Task: estimate the r²SCAN-D4/SMD//B3LYP-D4 result for wet-chemical Si-Ge bond oxidation in SiGe (SiH(GeH3)2-GeH3 cluster) by aqueous H2O2 containing HCl (1 mol dm⁻³ preassociated etchant, 3 further water molecules treated explicitly, oxidation in one elementary step) (remark: this method missed its lab check).
Answer: complexation free energy at 25 °C (reactant complex minus separated reactants) 26.1 kJ/mol, transition-state Gibbs free energy relative to separated reactants, Si-O and Ge-O formation, Si-Ge and O-O cleavage and 2 H transfers at 25 °C 108.4 kJ/mol and Gibbs free energy of the product complex relative to the separated reactants at 25 °C -384.4 kJ/mol

Q: What does r²SCAN-D4/SMD//B3LYP-D4 give for the reaction of Si(OH)2F-OH with the H2F3⁻ ion in water that breaks the Si-O bond (extra explicit waters: 3, etchant: 1 M, mechanism: associative) (remark: this method missed its lab check)?
A: The complexation free energy at 25 °C (reactant complex minus separated reactants) is -11.3 kJ/mol, the Gibbs free energy of the first transition state (Si-F bond formation) relative to the separated reactants at 25 °C is 23.8 kJ/mol, the ΔG for forming the first intermediate, an adduct, from the separate reactants at 25 °C is -7.8 kJ/mol, the free energy at 25 °C of the second activated complex (3 hydrogen transfers) relative to the sum of the individual reactant free energies is 4.5 kJ/mol, the second-intermediate free energy referenced to the free reactants (adduct, 25 °C) is 1.2 kJ/mol and the ΔG(separated reactants → Si-O cleavage TS3) at 25 °C is 11.3 kJ/mol.

Task: estimate the ωB97M-V/SMD//B3LYP-D4 result for acidic hydrolytic cleavage of the Ge-Ge linkage in the Ge cluster model GeH(OH)2-GeH3 with aqueous H3O⁺ (adduct-free direct pathway, 1 M etchant, 3 added explicit waters) (remark: this method missed its lab check; probably too high, as the hydronium must stay beside the bond).
Answer: complexation free energy at 25 °C (reactant complex minus separated reactants) 26.2 kJ/mol, first-step activation free energy measured from the separated reactants (Ge–O formation with Ge–Ge scission and H transfer, 25 °C) 193.4 kJ/mol, G_rel of the intermediate after bond scission and attachment of a new group to the center (25 °C, reference: separated reactants) 176.8 kJ/mol and Gibbs free energy of the product complex relative to the separated reactants at 25 °C 24.2 kJ/mol

Task: estimate the LC-ωPBE-D3(BJ)/SMD//B3LYP-D4 result for the aqueous cleavage of the Si-Si bond of Si(OH)-Si at a corner of a ten-atom cage cut from silicon and capped with H, as on a (111) face (a cluster model of silicon) by F⁻ with NH4⁺ (3 further explicit waters, etchant at 1 mol/L, its parts already together, associative path) (remark: this method missed its lab check).
Answer: complexation free energy at 25 °C (reactant complex minus separated reactants) 16.8 kJ/mol, Gibbs free energy of the first transition state (Si-F bond formation) relative to the separated reactants at 25 °C 60.8 kJ/mol, ΔG for forming the first intermediate, an adduct, from the separate reactants at 25 °C 48.7 kJ/mol, Gibbs free energy of the second intermediate (bond cleaved, new group on the central atom) relative to the separated reactants at 25 °C 64.5 kJ/mol, ΔG‡ for H transfer via TS3 measured from the separated reactants at 25 °C 89.1 kJ/mol and Gibbs free energy of the product complex relative to the separated reactants at 25 °C -31.2 kJ/mol

Q: What does ωB97M-V/C-PCM//B3LYP-D4 give for NH3-assisted hydrolysis of the Si–O bond in the silicon oxynitride cluster model Si(NH2)2(OH)-OSiH3 in aqueous solution (extra explicit waters: 3, etchant: 1 M, mechanism: associative) (remark: this method missed its lab check)?
A: The complexation free energy at 25 °C (reactant complex minus separated reactants) is 35.6 kJ/mol, the ΔG_TS1 referenced to the separate reactants (Si–O bond making and H transfer, T = 25 °C) is 60.2 kJ/mol, the ΔG for forming the first intermediate, an adduct, from the separate reactants at 25 °C is 31.2 kJ/mol, the ΔG(separated reactants → TS2) at 25 °C (H transfer) is 44.1 kJ/mol, the second-intermediate free energy referenced to the free reactants (adduct, 25 °C) is 2.0 kJ/mol and the Gibbs energy ΔG of transition state 3 (involving 2 hydrogen transfers) at 25 °C referenced to the reactants at infinite separation is 45.0 kJ/mol.

Q: What does PBE0-D3(BJ)/SMD//B3LYP-D4 give for the cleavage by aqueous HCl of the Sn–N bond in a SnF3-NHSn(OH)3 cluster modeling the oxidized surface of tin nitride (pathway with the new ligand coordinating to the metal first, 3 additional explicit waters, preformed etchant complex at 1 mol/L) (remark: this method missed its lab check; includes the metal's uptake of water; the metal may hold too few waters; forms with a further bridge, which can be much lower, were left out)?
A: The complexation free energy at 25 °C (reactant complex minus separated reactants) is -147.3 kJ/mol, the Gibbs free energy of the first transition state (Sn-Cl bond formation) relative to the separated reactants at 25 °C is -109.2 kJ/mol, the ΔG(separated reactants → intermediate) at 25 °C, with the bond still intact and a new ligand other than water on the metal is -193.7 kJ/mol and the Gibbs free energy of the product complex relative to the separated reactants at 25 °C is -199.2 kJ/mol.

Q: What does LC-ωPBE-D3(BJ)/SMD//B3LYP-D4 give for the aqueous cleavage of the Si-Si bond of SiH(SiH3)2-SiH3 (a cluster model of silicon) by OH⁻ (no further explicit waters, etchant at 1 mol/L, associative path) (remark: this method missed its lab check; with so few waters the separated reactants lie too high, so the etchant seems too reactive)?
A: The complexation free energy at 25 °C (reactant complex minus separated reactants) is 19.7 kJ/mol, the Gibbs free energy of the first transition state (Si-O bond formation) relative to the separated reactants at 25 °C is 36.7 kJ/mol, the ΔG for forming the first intermediate, an adduct, from the separate reactants at 25 °C is -4.6 kJ/mol, the ΔG(separated reactants → TS2) for Si–Si bond cleavage at 25 °C is 24.0 kJ/mol, the Gibbs free energy of the second intermediate (bond cleaved, new group on the central atom) relative to the separated reactants at 25 °C is 7.7 kJ/mol and the ΔG‡ for H transfer via TS3 measured from the separated reactants at 25 °C is 12.4 kJ/mol.

Task: estimate the ωB97M-V/SMD//B3LYP-D4 result for the aqueous cleavage of the Si-H bond of Si-H on the dimer of a nine-atom cage cut from Si(100) and capped with H (a cluster model of silicon) by HF with H3O⁺ (3 further explicit waters, etchant at 1 mol/L, its parts already together, direct path with no adduct) (remark: this method missed its lab check).
Answer: complexation free energy at 25 °C (reactant complex minus separated reactants) 28.2 kJ/mol and ΔG‡ vs. separated reactants (Si–F formation, Si–H cleavage, H transfer, 25 °C) 137.6 kJ/mol

Q: What does LC-ωPBE-D3(BJ)/SMD//B3LYP-D4 give for Ge-Se bond breaking by acid hydrolysis (H3O⁺, aqueous) in the GeH2(OH)-SeGeH3 cluster model of GeSe (extra explicit waters: 3, etchant: 1 M, mechanism: associative) (remark: this method missed its lab check; probably too high, as the hydronium must stay beside the bond)?
A: The complexation free energy at 25 °C (reactant complex minus separated reactants) is 25.8 kJ/mol, the G(TS1) − G(separated reactants), 4 H transfers, 25 °C is 100.3 kJ/mol, the ΔG(IM1) vs. separated reactants (bond intact, 25 °C) is 94.2 kJ/mol, the second-intermediate free energy referenced to the free reactants (adduct, 25 °C) is 77.7 kJ/mol and the Gibbs free energy of the product complex relative to the separated reactants at 25 °C is 53.6 kJ/mol.

Task: estimate the ωB97M-V/C-PCM//B3LYP-D4 result for NH2O⁻-mediated Si–Ge bond scission in the SiGe model cluster Si(GeH3)2(OH)-GeH3 in water (extra explicit waters: 3, etchant: 1 M, mechanism: associative) (remark: this method missed its lab check).
Answer: complexation free energy at 25 °C (reactant complex minus separated reactants) -31.6 kJ/mol, ΔG_TS1 referenced to the separate reactants (Si–O bond making and H transfer, T = 25 °C) 6.7 kJ/mol, ΔG for forming the first intermediate, an adduct, from the separate reactants at 25 °C -21.9 kJ/mol, Gibbs free energy of the second intermediate (bond cleaved, new group on the central atom) relative to the separated reactants at 25 °C -27.2 kJ/mol, ΔG‡ for H transfer via TS3 measured from the separated reactants at 25 °C -20.2 kJ/mol and Gibbs free energy of the product complex relative to the separated reactants at 25 °C -92.0 kJ/mol

Task: estimate the LC-ωPBE-D3(BJ)/SMD//B3LYP-D4 result for Si-O bond breaking by acid hydrolysis (H3O⁺, aqueous) in the Si(OH)2F-OSi(OH)3 cluster model of SiO2 (no added explicit waters, c(etchant) = 1 mol dm⁻³, via an associative pathway) (remark: this method missed its lab check; with so few waters the separated reactants lie too high, so the etchant seems too reactive).
Answer: complexation free energy at 25 °C (reactant complex minus separated reactants) -9.1 kJ/mol, ΔG_TS1 referenced to the separate reactants (Si–O bond making and H transfer, T = 25 °C) 88.0 kJ/mol, free energy of the adduct intermediate relative to the isolated reactants at 25 °C 56.3 kJ/mol, G_rel of transition state 2 (H transfer and Si–O bond rupture, 25 °C, zero at the isolated reactants) 73.7 kJ/mol and Gibbs free energy of the product complex relative to the separated reactants at 25 °C 40.0 kJ/mol

Q: What does r²SCAN-D4/SMD//B3LYP-D4 give for the Ge–Ge bond-breaking reaction between water and Ge(GeH3)3-GeH3 (a cluster representing germanium) under aqueous conditions with NH3 as the assisting species (adduct-free direct pathway, 1 M etchant, 3 added explicit waters) (remark: this method missed its lab check)?
A: The complexation free energy at 25 °C (reactant complex minus separated reactants) is 24.7 kJ/mol, the G(TS1) − G(separated reactants), Ge-O forms, Ge-Ge breaks, 2 H transfers, 25 °C is 125.8 kJ/mol, the G_rel of the intermediate after bond scission and attachment of a new group to the center (25 °C, reference: separated reactants) is 122.5 kJ/mol, the ΔG(separated reactants → TS2) at 25 °C (H transfer) is 128.0 kJ/mol and the Gibbs free energy of the product complex relative to the separated reactants at 25 °C is 58.0 kJ/mol.

Task: estimate the r²SCAN-D4/SMD//B3LYP-D4 result for the aqueous cleavage of the Ti-O bond of Ti(OH)3-OTi(OH)3 (a cluster model of TiO2) by F⁻ (no further explicit waters, etchant at 1 mol/L, a path on which the metal first binds the new group) (remark: this method missed its lab check; includes the metal's uptake of water; the metal may hold too few waters; with so few waters the separated reactants lie too high, so the etchant seems too reactive; forms with a further bridge, which can be much lower, were left out).
Answer: complexation free energy at 25 °C (reactant complex minus separated reactants) -83.9 kJ/mol, Gibbs free energy of the first transition state (Ti-F bond formation) relative to the separated reactants at 25 °C -67.2 kJ/mol, ΔG(separated reactants → intermediate) at 25 °C, with the bond still intact and a new ligand other than water on the metal -100.2 kJ/mol, ΔG_TS2 relative to the free reactants (Ti-O breaking, T = 25 °C) -53.7 kJ/mol and Gibbs free energy of the product complex relative to the separated reactants at 25 °C -72.0 kJ/mol

Task: estimate the r²SCAN-D4/SMD//B3LYP-D4 result for the aqueous cleavage of the Si-O bond of SiH(GeH3)2-OH (a cluster model of SiGe) by acid hydrolysis with H3O⁺ (3 further explicit waters, etchant at 1 mol/L, associative path) (remark: this method missed its lab check; probably too high, as the hydronium must stay beside the bond).
Answer: complexation free energy at 25 °C (reactant complex minus separated reactants) 25.4 kJ/mol, ΔG_TS1 referenced to the separate reactants (Si–O bond making and H transfer, T = 25 °C) 55.7 kJ/mol, free energy of the adduct intermediate relative to the isolated reactants at 25 °C 52.7 kJ/mol and G_rel of transition state 2 (H transfer and Si–O bond rupture, 25 °C, zero at the isolated reactants) 55.5 kJ/mol

Q: What does r²SCAN-D4/SMD//B3LYP-D4 give for W–O bond cleavage in WO2(OH)-OWO2OH (a cluster model of WO3) by HF in aqueous solution (3 additional explicit water molecules, 1 M etchant, pathway in which the metal first binds the incoming group) (remark: this method missed its lab check; includes the metal's uptake of water; the metal may hold too few waters; forms with a further bridge, which can be much lower, were left out)?
A: The complexation free energy at 25 °C (reactant complex minus separated reactants) is -26.6 kJ/mol, the Gibbs energy change at 25 °C from the separated reactants to the first intermediate (bond uncleaved, metal bearing a new group other than water) is -64.4 kJ/mol, the ΔG(separated reactants → TS2) at 25 °C (H transfer) is -19.6 kJ/mol, the second-intermediate free energy referenced to the free reactants (bond not yet broken, entering group other than water bonded to the metal, 25 °C) is -38.3 kJ/mol and the ΔG(separated reactants → W-O cleavage TS3) at 25 °C is -19.2 kJ/mol.

Task: estimate the ωB97M-V/SMD//B3LYP-D4 result for H3PO4-assisted hydrolysis of the Si–N bond in the SiCN cluster model Si(OH)3-NHSi(CH3)3 in aqueous solution (extra explicit waters: 3, etchant: 1 M, mechanism: associative) (remark: this method missed its lab check).
Answer: complexation free energy at 25 °C (reactant complex minus separated reactants) -1.8 kJ/mol, Gibbs free energy of the first transition state (Si-O bond formation) relative to the separated reactants at 25 °C 26.5 kJ/mol, ΔG for forming the first intermediate, an adduct, from the separate reactants at 25 °C 23.1 kJ/mol, second-intermediate free energy referenced to the free reactants (adduct, 25 °C) 17.4 kJ/mol, ΔG(separated reactants → Si-N cleavage TS3) at 25 °C 29.2 kJ/mol and Gibbs free energy of the product complex relative to the separated reactants at 25 °C -59.1 kJ/mol

Q: What does ωB97M-V/SMD//B3LYP-D4 give for acid hydrolysis of the Si-O bond in the SiH(CH3)2-OSiH3 cluster model of a silylated oxide or low-k film by H3O⁺ in aqueous solution (extra explicit waters: 3, etchant: 1 M, mechanism: associative) (remark: this method missed its lab check; probably too high, as the hydronium must stay beside the bond)?
A: The complexation free energy at 25 °C (reactant complex minus separated reactants) is 42.5 kJ/mol, the free energy of the adduct intermediate relative to the isolated reactants at 25 °C is 84.1 kJ/mol and the Gibbs free energy of the product complex relative to the separated reactants at 25 °C is 52.5 kJ/mol.

Task: estimate the ωB97M-V/SMD//B3LYP-D4 result for the cleavage of the Ga–O bond in the Ga(OH)2(H2O)–OSn(OH)3 cluster (a model of In, Ga, Zn or Sn oxide, e.g. IGZO or ITO) by aqueous HF (3 additional explicit water molecules, 1 M etchant, pathway in which the metal first binds the incoming group) (remark: this method missed its lab check; includes the metal's uptake of water; the metal may hold too few waters; forms with a further bridge, which can be much lower, were left out).
Answer: complexation free energy at 25 °C (reactant complex minus separated reactants) -72.5 kJ/mol, ΔG(separated reactants → TS1) for Ga-F formation with 3 H transfers at 25 °C -55.4 kJ/mol, ΔG_TS2 relative to the free reactants (Ga-O breaking, T = 25 °C) -58.5 kJ/mol and Gibbs free energy of the product complex relative to the separated reactants at 25 °C -70.5 kJ/mol

Task: estimate the LC-ωPBE-D3(BJ)/SMD//B3LYP-D4 result for the aqueous cleavage of the Si-Si bond of Si(OH)F-Si on an edge of a ten-atom cage cut from silicon and capped with H, as on a (100) face (a cluster model of silicon) by OH⁻ with N(CH3)4⁺ (3 further explicit waters, etchant at 1 mol/L, its parts already together, associative path) (remark: this method missed its lab check).
Answer: complexation free energy at 25 °C (reactant complex minus separated reactants) -31.9 kJ/mol, ΔG(separated reactants → TS1) for Si-O formation with 2 H transfers at 25 °C 25.2 kJ/mol, ΔG for forming the first intermediate, an adduct, from the separate reactants at 25 °C -27.9 kJ/mol, ΔG(separated reactants → TS2) for Si–Si bond cleavage at 25 °C -12.2 kJ/mol, Gibbs free energy of the second intermediate (bond cleaved, new group on the central atom) relative to the separated reactants at 25 °C -32.2 kJ/mol and ΔG‡ for H transfer via TS3 measured from the separated reactants at 25 °C -23.7 kJ/mol

Q: What does r²SCAN-D4/SMD//B3LYP-D4 give for the aqueous cleavage of the Al-N bond of AlCl2(H2O)-NHAl(OH)2(H2O) (a cluster model of AlN) by OH⁻ (3 further explicit waters, etchant at 1 mol/L, hydrolysis) (remark: this method missed its lab check; includes the metal's uptake of water; the metal may hold too few waters; forms with a further bridge, which can be much lower, were left out)?
A: The complexation free energy at 25 °C (reactant complex minus separated reactants) is -59.1 kJ/mol, the Gibbs free energy of activation for Al–N bond cleavage at 25 °C relative to the separated reactants is -21.9 kJ/mol and the Gibbs free energy of the product complex relative to the separated reactants at 25 °C is -111.3 kJ/mol.

Q: What does PBE0-D3(BJ)/SMD//B3LYP-D4 give for the reaction of the F⁻ anion with Si(OH)2F–OSiH3 (model compound for SiO2) that cleaves the Si–O linkage in water (1 additional explicit water molecule(s), etchant 1 mol/L, associative pathway) (remark: this method missed its lab check; with so few waters the separated reactants lie too high, so the etchant seems too reactive)?
A: The complexation free energy at 25 °C (reactant complex minus separated reactants) is -29.7 kJ/mol, the Gibbs free energy of the first transition state (Si-F bond formation) relative to the separated reactants at 25 °C is -4.5 kJ/mol, the free energy of the adduct intermediate relative to the isolated reactants at 25 °C is -33.7 kJ/mol, the G_rel of transition state 2 (H transfer and Si–O bond rupture, 25 °C, zero at the isolated reactants) is 22.4 kJ/mol and the Gibbs free energy of the product complex relative to the separated reactants at 25 °C is -24.4 kJ/mol.

Task: estimate the ωB97M-V/C-PCM//B3LYP-D4 result for the Ge–Ge bond-breaking reaction between water and GeH(OH)2-GeH3 (a cluster representing germanium) under aqueous conditions with NH3 as the assisting species (extra explicit waters: 3, etchant: 1 M, mechanism: associative) (remark: this method missed its lab check).
Answer: complexation free energy at 25 °C (reactant complex minus separated reactants) 16.4 kJ/mol, ΔG for forming the first intermediate, an adduct, from the separate reactants at 25 °C 50.9 kJ/mol, ΔG(separated reactants → TS2) for Ge–Ge bond cleavage at 25 °C 90.0 kJ/mol, Gibbs free energy of the second intermediate (bond cleaved, new group on the central atom) relative to the separated reactants at 25 °C 86.5 kJ/mol, ΔG‡ for H transfer via TS3 measured from the separated reactants at 25 °C 98.5 kJ/mol and Gibbs free energy of the product complex relative to the separated reactants at 25 °C 10.5 kJ/mol

Task: estimate the ωB97M-V/SMD//B3LYP-D4 result for the scission by HF(aq) with H3PO4(aq) of the Si–N bond in the Si(NHSiH3)(NH2)2-NHSiH3 cluster model of SiN_x (microsolvated by 3 additional H2O, c(preassociated etchant) = 1 mol/L, associative path) (remark: this method missed its lab check).
Answer: complexation free energy at 25 °C (reactant complex minus separated reactants) -2.8 kJ/mol, Gibbs free energy of the first transition state (Si-F bond formation) relative to the separated reactants at 25 °C 7.0 kJ/mol, ΔG for forming the first intermediate, an adduct, from the separate reactants at 25 °C -74.8 kJ/mol, Gibbs free energy of TS2 (Si–O bond formation) relative to the separated reactants at 25 °C -44.3 kJ/mol, second-intermediate free energy referenced to the free reactants (adduct, 25 °C) -56.5 kJ/mol and Gibbs energy ΔG of transition state 3 (involving 2 hydrogen transfers) at 25 °C referenced to the reactants at infinite separation -45.3 kJ/mol

Q: What does ωB97M-V/SMD//B3LYP-D4 give for the oxidation of the Si–C bond in Si(OH)F2-CH3 (a cluster model of a low-k organosilicate dielectric) by aqueous H2O2 (microsolvated by 3 additional H2O, c(etchant) = 1 mol/L, oxidation in multiple steps) (remark: this method missed its lab check)?
A: The complexation free energy at 25 °C (reactant complex minus separated reactants) is 24.3 kJ/mol, the free energy of the adduct intermediate relative to the isolated reactants at 25 °C is 61.4 kJ/mol and the Gibbs free energy of the product complex relative to the separated reactants at 25 °C is -309.5 kJ/mol.

Task: estimate the r²SCAN-D4/SMD//B3LYP-D4 result for acid hydrolysis of the Si–N bond in the silicon nitride cluster model Si(OH)3-NHSiH3 by H3O⁺ in aqueous solution (extra explicit waters: 2, etchant: 1 M, mechanism: associative) (remark: this method missed its lab check).
Answer: complexation free energy at 25 °C (reactant complex minus separated reactants) 13.2 kJ/mol, Gibbs free energy of the first transition state (Si-O bond formation) relative to the separated reactants at 25 °C 26.8 kJ/mol, free energy of the adduct intermediate relative to the isolated reactants at 25 °C 8.6 kJ/mol, G_rel of transition state 2 (H transfer and Si–N bond rupture, 25 °C, zero at the isolated reactants) 31.1 kJ/mol and Gibbs free energy of the product complex relative to the separated reactants at 25 °C -44.7 kJ/mol

Q: What does PBE0-D3(BJ)/SMD//B3LYP-D4 give for the splitting of SiH3-GeH3 (model cluster for SiGe) at its Si–Ge bond by the OH⁻ anion together with the N(CH3)4⁺ cation in aqueous medium (microsolvated by 3 additional H2O, c(preassociated etchant) = 1 mol/L, associative path) (remark: this method missed its lab check)?
A: The complexation free energy at 25 °C (reactant complex minus separated reactants) is 23.9 kJ/mol, the Gibbs free energy of the first transition state (Si-O bond formation) relative to the separated reactants at 25 °C is 47.8 kJ/mol, the ΔG for forming the first intermediate, an adduct, from the separate reactants at 25 °C is 17.6 kJ/mol, the Gibbs free energy of the second intermediate (bond cleaved, new group on the central atom) relative to the separated reactants at 25 °C is 7.6 kJ/mol, the ΔG‡ for H transfer via TS3 measured from the separated reactants at 25 °C is 12.5 kJ/mol and the Gibbs free energy of the product complex relative to the separated reactants at 25 °C is -50.8 kJ/mol.

Task: estimate the ωB97M-V/C-PCM//B3LYP-D4 result for the Si-Si bond rupture of Si(OH)F-Si under attack by F⁻ (with NH4⁺) in aqueous solution, on an edge of a ten-atom cage of silicon with H caps, as on a (100) face (cluster model) (microsolvated by 3 additional H2O, c(preassociated etchant) = 1 mol/L, associative path) (remark: this method missed its lab check).
Answer: complexation free energy at 25 °C (reactant complex minus separated reactants) 15.5 kJ/mol, ΔG for forming the first intermediate, an adduct, from the separate reactants at 25 °C 1.6 kJ/mol, ΔG(separated reactants → TS2) for Si–Si bond cleavage at 25 °C 21.4 kJ/mol, Gibbs free energy of the second intermediate (bond cleaved, new group on the central atom) relative to the separated reactants at 25 °C 20.2 kJ/mol, ΔG‡ for H transfer via TS3 measured from the separated reactants at 25 °C 20.0 kJ/mol and Gibbs free energy of the product complex relative to the separated reactants at 25 °C -71.6 kJ/mol

Q: What does r²SCAN-D4/SMD//B3LYP-D4 give for Si–Si bond cleavage by aqueous NH2O⁻ at the (111)-like SiH-Si corner site of the H-terminated Si10 cage cluster (extra explicit waters: 3, etchant: 1 M, mechanism: associative) (remark: this method missed its lab check)?
A: The complexation free energy at 25 °C (reactant complex minus separated reactants) is 22.6 kJ/mol, the Gibbs free energy of the first transition state (Si-O bond formation) relative to the separated reactants at 25 °C is 32.9 kJ/mol, the ΔG for forming the first intermediate, an adduct, from the separate reactants at 25 °C is 10.7 kJ/mol, the Gibbs free energy of the second intermediate (bond cleaved, new group on the central atom) relative to the separated reactants at 25 °C is 58.3 kJ/mol, the ΔG‡ for H transfer via TS3 measured from the separated reactants at 25 °C is 70.0 kJ/mol and the Gibbs free energy of the product complex relative to the separated reactants at 25 °C is -13.3 kJ/mol.

Task: estimate the PBE0-D3(BJ)/SMD//B3LYP-D4 result for the aqueous cleavage of the W-O bond of WO2(OH)-OWO2OH (a cluster model of WO3) by HF2⁻ (6 further explicit waters, etchant at 1 mol/L, a path on which the metal first binds the new group) (remark: this method missed its lab check; includes the metal's uptake of water; the metal may hold too few waters; forms with a further bridge, which can be much lower, were left out).
Answer: complexation free energy at 25 °C (reactant complex minus separated reactants) -58.2 kJ/mol, ΔG_TS1 referenced to the separate reactants (W–F bond making and H transfer, T = 25 °C) -42.0 kJ/mol, Gibbs energy change at 25 °C from the separated reactants to the first intermediate (bond uncleaved, metal bearing a new group other than water) -69.9 kJ/mol, Gibbs free energy of TS2 (W–F bond formation with H transfer) relative to the separated reactants at 25 °C -52.5 kJ/mol, second-intermediate free energy referenced to the free reactants (bond not yet broken, entering group other than water bonded to the metal, 25 °C) -88.7 kJ/mol and ΔG(separated reactants → W-O cleavage TS3) at 25 °C -32.3 kJ/mol

Q: What does ωB97M-V/C-PCM//B3LYP-D4 give for the Si etch reaction in which OH⁻(aq) accompanied by N(CH3)4⁺(aq) cleaves the Si-Si bond of the model cluster SiH(SiH3)(OH)-SiH3 (microsolvated by 3 additional H2O, c(preassociated etchant) = 1 mol/L, associative path) (remark: this method missed its lab check)?
A: The complexation free energy at 25 °C (reactant complex minus separated reactants) is -24.7 kJ/mol, the ΔG_TS1 referenced to the separate reactants (Si–O bond making and H transfer, T = 25 °C) is 29.7 kJ/mol, the ΔG for forming the first intermediate, an adduct, from the separate reactants at 25 °C is -8.1 kJ/mol, the ΔG(separated reactants → TS2) for Si–Si bond cleavage at 25 °C is -1.3 kJ/mol, the Gibbs free energy of the second intermediate (bond cleaved, new group on the central atom) relative to the separated reactants at 25 °C is -29.4 kJ/mol and the ΔG‡ for H transfer via TS3 measured from the separated reactants at 25 °C is -25.9 kJ/mol.

Task: estimate the PBE0-D3(BJ)/SMD//B3LYP-D4 result for Si-O bond breaking by aqueous N(CH3)4⁺ OH⁻ etchant in the Si(OSiH3)(CH3)2-OSiH3 cluster model of low-k carbon-doped oxide (microsolvated by 3 additional H2O, c(preassociated etchant) = 1 mol/L, associative path) (remark: this method missed its lab check).
Answer: complexation free energy at 25 °C (reactant complex minus separated reactants) 27.4 kJ/mol, Gibbs free energy of the first transition state (Si-O bond formation) relative to the separated reactants at 25 °C 64.2 kJ/mol, free energy of the adduct intermediate relative to the isolated reactants at 25 °C 43.3 kJ/mol, ΔG_TS2 relative to the free reactants (Si-O breaking, T = 25 °C) 53.9 kJ/mol and Gibbs free energy of the product complex relative to the separated reactants at 25 °C -7.9 kJ/mol

Task: estimate the r²SCAN-D4/SMD//B3LYP-D4 result for the oxidation of the Ge–Si bond in Ge(SiH3)2(OH)-SiH3 (a cluster model of SiGe) by aqueous H2O2 in the presence of F⁻ (3 more explicit waters, c(etchant) = 1 mol/L, etchant preassembled, oxidation in multiple steps) (remark: this method missed its lab check).
Answer: complexation free energy at 25 °C (reactant complex minus separated reactants) 4.4 kJ/mol, Gibbs free energy of the first transition state (Si-F bond formation) relative to the separated reactants at 25 °C 44.7 kJ/mol, ΔG(IM1) vs. separated reactants (bond intact, 25 °C) 13.6 kJ/mol, ΔG(separated reactants → intermediate 2) at 25 °C (bond cleavage with no replacement) 23.0 kJ/mol, ΔG(INT3) vs. separated reactants, bond cleaved with no group replacing it, T = 25 °C 12.7 kJ/mol and free energy of the Si–F bond-breaking transition state TS4 relative to the isolated reactants at 25 °C 55.0 kJ/mol